OH-terminated amorphous SiO2 (4.1 OH nm⁻²), reaction O-H* + Mn(iPr-amd)2 → O-Mn(iPr-amd)* + HiPr-amd (Mn(iPr-amd)2 = bis(N,N'-diisopropylacetamidinato)manganese) at a full inhibitor layer of (dimethylamino)trimethylsilane (bound by SiMe3(NMe2) + H* → SiC3H9* + C2H7N; 2.8 per nm²), less one molecule per cell,, 1.45 nm² surface unit cell, gas-phase pressure of 10 Pa by transition-state theory on r2SCAN+rVV10 (remark: not checked against measurements; crowded by its periodic images; one patch of a glass that a learned potential made; the slab has a lower form; with estimated vibrations) => Arrhenius activation energy at 250 °C, relative to the adsorbed state 0.53 eV, lg(A/s⁻¹) for the forward reaction of the adsorbed reactant, T = 250 °C 10.3, log10 of the first-order rate constant for reaction of the adsorbed species, in s⁻¹, at 250 °C 5.1
chlorinated monoclinic HfO2(-111) surface with 2.3 terminal and 6.9 bridging Cl atoms per nm², reaction Ru(dmbd)(CO)3 → Ru(dmbd)(CO)2* + CO (Ru(dmbd)(CO)3 = tricarbonyl(2,3-dimethylbutadiene)ruthenium), 1.31 nm² surface unit cell, gas-phase pressure of 10 Pa by transition-state theory on rev-vdW-DF2//r2SCAN+rVV10 (remark: this method missed its lab check on sticking probabilities; includes the strain of a crowded layer) => Arrhenius activation energy at 250 °C, relative to the adsorbed state 1.66 eV, log10 of the first-order rate constant for reaction of the adsorbed species, in s⁻¹, at 250 °C -2.0, log10 of the reverse rate constant in s⁻¹ at 250 °C 9.1, log10 γ (γ = reaction probability per collision) at 250 °C -16.2
surface product of Mo(NMe2)4 + O-H* → O-Mo(NMe2)3* + NHMe2 on a-TiO2 with 4.1 OH sites per square nanometer, reaction Mo(NMe2)3* + H2 → MoH(NMe2)2* + HNMe2, 1.46 nm² surface unit cell, gas-phase pressure of 10 Pa by transition-state theory on r2SCAN+rVV10 (remark: not checked against measurements; a lower path may exist; one patch of a glass that a learned potential made; the precursor's own reaction is doubtful) => Arrhenius activation energy at 250 °C, relative to the adsorbed state 0.73 eV, lg(A/s⁻¹) for the forward reaction of the adsorbed reactant, T = 250 °C 9.6, log10 of the first-order rate constant for reaction of the adsorbed species, in s⁻¹, at 250 °C 2.6, log10 of the reverse rate constant in s⁻¹ at 250 °C 6.8, log10 of the gross forward rate per site in s⁻¹ at 250 °C, not corrected for the reverse reaction -4.9
amorphous Si3N4 surface with 4.3 NH2 nm⁻² and 4.3 NH nm⁻², reaction [C8H18O3P]* + Mo(CO)6 → [C8H18O3P]Mo(CO)5* + CO at a full inhibitor layer of octylphosphonic acid (bound by OctPO3H2 + NH2* → PC8H18O3* + NH3; 4.3 per nm²), 1.16 nm² surface unit cell, gas-phase pressure of 10 Pa by transition-state theory on optB88-vdW//r2SCAN+rVV10 (remark: not checked against measurements; from a constrained structure, not a true saddle; its edge-sharing tetrahedra may be unusually reactive; one patch of a glass that a learned potential made; the slab has a lower form; with estimated vibrations) => Arrhenius activation energy at 250 °C, relative to the adsorbed state 4.55 eV, log10 of the first-order rate constant for reaction of the adsorbed species, in s⁻¹, at 250 °C -31.6, log10 γ (γ = reaction probability per collision) at 250 °C -43.0
clean CoSi2(111) terminated by a Si-Co-Si trilayer, reaction MoO2Cl2 → MoO2Cl* + Cl* at a full inhibitor layer of (dimethylamino)trimethylsilane (bound by SiMe3(NMe2) → SiC5H14N* + H*; 2.7 per nm²), 1.10 nm² surface unit cell, gas-phase pressure of 10 Pa by transition-state theory on rev-vdW-DF2//r2SCAN+rVV10 (remark: not checked against measurements; from a constrained structure, not a true saddle; the inhibitors move aside, over an unknown barrier; the top may be a constrained point on the way into the layer; with estimated vibrations) => Arrhenius activation energy at 400 °C, relative to the adsorbed state 0.65 eV, log10 of the first-order rate constant for reaction of the adsorbed species, in s⁻¹, at 400 °C 5.8, log10 of the reverse rate constant in s⁻¹ at 400 °C 2.3, log10 of the gross forward rate per site in s⁻¹ at 400 °C, not corrected for the reverse reaction -3.9
pristine Cu(111), reaction [C6H6N]* + Ta(NtBu)(NMe2)3 → NMe2* + [C6H6N]Ta(NtBu)(NMe2)2 (Ta(NtBu)(NMe2)3 = (tert-butylimido)tris(dimethylamido)tantalum) at a full inhibitor layer of aniline (bound by aniline → C6H6N* + ½ H2; 5.4 per nm²), 1.48 nm² surface unit cell, gas-phase pressure of 10 Pa by transition-state theory on optB88-vdW//r2SCAN+rVV10 (remark: not checked against measurements; a surface atom is drawn up, over an unknown barrier; an inhibitor lifts off the surface, over an unknown barrier; from a constrained structure, not a true saddle; the products lie above the transition state; with estimated vibrations) => Arrhenius activation energy at 250 °C, relative to the adsorbed state 1.39 eV, log10 of the first-order rate constant for reaction of the adsorbed species, in s⁻¹, at 250 °C -2.3, log10 of the reverse rate constant in s⁻¹ at 250 °C 6.7, log10 γ (γ = reaction probability per collision) at 250 °C -16.9
a-MoO3 surface (4.1 OH nm⁻²) representing the native oxide of molybdenum, reaction [C4H10O3P]* + Ru(tmm)(CO)3 → [C4H10O3P]Ru(tmm)(CO)2* + CO (Ru(tmm)(CO)3 = tricarbonyl(trimethylenemethane)ruthenium) at a full inhibitor layer of butylphosphonic acid (bound by BuPO3H2 + OH* → PC4H10O3* + H2O; 3.4 per nm²), 1.46 nm² surface unit cell, gas-phase pressure of 10 Pa by transition-state theory on HSE06-D3(BJ)//r2SCAN+rVV10 (remark: not checked against measurements; an unconfirmed saddle; one patch of a glass that a learned potential made; with estimated vibrations) => Arrhenius activation energy at 250 °C, relative to the adsorbed state 1.86 eV, log10 of the first-order rate constant for reaction of the adsorbed species, in s⁻¹, at 250 °C -3.9, log10 of the reverse rate constant in s⁻¹ at 250 °C 8.2, log10 γ (γ = reaction probability per collision) at 250 °C -17.5
clean TiN(100) surface, reaction [C4H9S]* + AlHMe2 → Me* + [C4H9S]AlHMe (AlHMe2 = hydridodimethylaluminium) at a full inhibitor layer of butanethiol (bound by BuSH → C4H9S* + ½ H2; 5.6 per nm²), 1.78 nm² surface unit cell, gas-phase pressure of 10 Pa by transition-state theory on rev-vdW-DF2//r2SCAN+rVV10 (remark: not checked against measurements; from a constrained structure, not a true saddle; its electronic state is in doubt; other bonds change too; the reference layer relaxed to a lower form; the top may be a constrained point on the way into the layer; with estimated vibrations) => Arrhenius activation energy at 250 °C, relative to the adsorbed state 1.33 eV, log10 of the first-order rate constant for reaction of the adsorbed species, in s⁻¹, at 250 °C -0.7
bare W(110), reaction HfI4 → HfI3* + I* at a full inhibitor layer of aniline (bound by aniline → C6H6N* + ½ H2; 2.7 per nm²), 1.48 nm² cell, gas at 10 Pa by transition-state theory on rev-vdW-DF2//r2SCAN+rVV10 (remark: not checked against measurements; a higher saddle may lie on the way; with estimated vibrations) => Arrhenius activation energy at 250 °C, relative to the adsorbed state 0.20 eV, log10 of the first-order rate constant for reaction of the adsorbed species, in s⁻¹, at 250 °C 11.2, log10 of the reverse rate constant in s⁻¹ at 250 °C 5.4, log10 of the gross forward rate per site in s⁻¹ at 250 °C, not corrected for the reverse reaction 2.9
pristine Ru(0001), reaction Ru(acac)3 → C15H20O6Ru* + H* (by C-H scission; Ru(acac)3 = tris(acetylacetonato)ruthenium) at a full inhibitor layer of (dimethylamino)trimethylsilane (bound by SiMe3(NMe2) → SiC5H14N* + ½ H2; 1.9 per nm²), 1.57 nm² surface unit cell, gas-phase pressure of 10 Pa by transition-state theory on optB88-vdW//r2SCAN+rVV10 (remark: not checked against measurements; an unconfirmed saddle; the inhibitors move aside, over an unknown barrier; with estimated vibrations) => Arrhenius activation energy at 250 °C, relative to the adsorbed state 0.77 eV, log10 of the first-order rate constant for reaction of the adsorbed species, in s⁻¹, at 250 °C 1.6, log10 of the reverse rate constant in s⁻¹ at 250 °C 6.0, log10 γ (γ = reaction probability per collision) at 250 °C -7.4
disordered RuO2 on Ru(0001) with an OH density of 3.8 nm⁻² (ruthenium native-oxide model), reaction O-H* + Ti(NMe2)4 → O-Ti(NMe2)3* + HNMe2 (Ti(NMe2)4 = tetrakis(dimethylamido)titanium), 1.57 nm² surface unit cell, gas-phase pressure of 10 Pa by transition-state theory on r2SCAN+rVV10 (remark: this method missed its lab check on sticking probabilities; a structure isn't fully relaxed; includes a change of the surface's moments; includes a rearrangement of the surface; one patch of a glass that a learned potential made) => Arrhenius activation energy at 250 °C, relative to the adsorbed state 0.39 eV, lg(A/s⁻¹) for the forward reaction of the adsorbed reactant, T = 250 °C 12.4, log10 of the first-order rate constant for reaction of the adsorbed species, in s⁻¹, at 250 °C 8.6
hydroxylated monoclinic ZrO2(-111) with 4.5 bridging OH nm⁻², reaction C2H5O* + H2 → EtOH + H* at a full inhibitor layer of ethanol (bound by EtOH + OH* → C2H5O* + H2O; 4.5 per nm²), 1.33 nm² surface unit cell, gas-phase pressure of 10 Pa by transition-state theory on optB88-vdW//r2SCAN+rVV10 (remark: r2SCAN+rVV10 missed its lab check on layers' densities and losses) => Arrhenius activation energy at 250 °C, relative to the adsorbed state 1.40 eV, log10 of the first-order rate constant for reaction of the adsorbed species, in s⁻¹, at 250 °C -2.5, log10 of the reverse rate constant in s⁻¹ at 250 °C 10.1, −kB d ln k_des/d(1/T) of the gaseous product at 250 °C 1.02 eV, lg(k_des/s⁻¹) for gaseous product desorption, T = 250 °C 7.0, log10 γ (γ = reaction probability per collision) at 250 °C -18.7
OH-terminated amorphous Al2O3 (7.2 OH nm⁻²), reaction O-[C6H12BO2]* + MoCl5 → O-MoCl4* + [C6H12BO2]Cl at a full inhibitor layer of pinacolborane (bound by HBpin + H* → BC6H12O2* + H2; 2.7 per nm²), less one molecule per cell,, 1.11 nm² surface unit cell, gas-phase pressure of 10 Pa by transition-state theory on HSE06-D3(BJ)//r2SCAN+rVV10 (remark: not checked against measurements; an unconfirmed saddle; one patch of a glass that a learned potential made; the slab has a lower form; with estimated vibrations) => Arrhenius activation energy at 400 °C, relative to the adsorbed state 1.07 eV, log10 of the first-order rate constant for reaction of the adsorbed species, in s⁻¹, at 400 °C 6.0, log10 of the reverse rate constant in s⁻¹ at 400 °C 9.9, log10 γ (γ = reaction probability per collision) at 400 °C -2.4
pristine Pt(111), reaction Ru(dmpd)2 → C14H21Ru* + H* (by C-H scission; Ru(dmpd)2 = bis(2,4-dimethylpentadienyl)ruthenium), 1.07 nm² surface unit cell, gas-phase pressure of 10 Pa by transition-state theory on r2SCAN+rVV10 (remark: this method missed its lab check on sticking probabilities; a higher saddle may lie on the way; its electronic state is in doubt; the adsorbed molecule has a nearly broken bond) => Arrhenius activation energy at 250 °C, relative to the adsorbed state 1.12 eV, lg(A/s⁻¹) for the forward reaction of the adsorbed reactant, T = 250 °C 13.8, log10 of the first-order rate constant for reaction of the adsorbed species, in s⁻¹, at 250 °C 3.0
pristine Mo(110), reaction [C4H9S]* + InCp → C5H5* + [C4H9S]In (InCp = (cyclopentadienyl)indium) at a full inhibitor layer of butanethiol (bound by BuSH → C4H9S* + ½ H2; 5.9 per nm²), 1.54 nm² surface unit cell, gas-phase pressure of 10 Pa by transition-state theory on rev-vdW-DF2//r2SCAN+rVV10 (remark: not checked against measurements; a higher saddle may lie on the way; an unconfirmed saddle; with estimated vibrations) => Arrhenius activation energy at 250 °C, relative to the adsorbed state 2.29 eV, log10 of the first-order rate constant for reaction of the adsorbed species, in s⁻¹, at 250 °C -10.3, log10 γ (γ = reaction probability per collision) at 250 °C -25.1
clean NiSi(010) facet (space group No. 62 in the Pnma setting, shortest lattice vector b), reaction Ru(EtCp)2 → Ru(EtCp)* + EtCp* (Ru(EtCp)2 = bis(ethylcyclopentadienyl)ruthenium), 1.13 nm² surface unit cell, gas-phase pressure of 10 Pa by transition-state theory on r2SCAN+rVV10 (remark: this method missed its lab check on sticking probabilities; a higher saddle may lie on the way; crowded by its periodic images; the adsorbed molecule has a nearly broken bond; the slab has a lower form) => Arrhenius activation energy at 250 °C, relative to the adsorbed state 0.43 eV, lg(A/s⁻¹) for the forward reaction of the adsorbed reactant, T = 250 °C 13.4, log10 of the first-order rate constant for reaction of the adsorbed species, in s⁻¹, at 250 °C 9.2
H-terminated Si(110) (one H per top-layer Si atom), reaction Si-H* + Hf(NEtMe)4 → Si-Hf(NEtMe)3* + HNEtMe (Hf(NEtMe)4 = tetrakis(ethylmethylamido)hafnium), 1.25 nm² surface unit cell, gas-phase pressure of 10 Pa by transition-state theory on optB88-vdW//r2SCAN+rVV10 (remark: r2SCAN+rVV10 missed its lab check on sticking probabilities; a higher saddle may lie on the way; crowded by its periodic images) => Arrhenius activation energy at 250 °C, relative to the adsorbed state 0.78 eV, log10 of the first-order rate constant for reaction of the adsorbed species, in s⁻¹, at 250 °C 4.8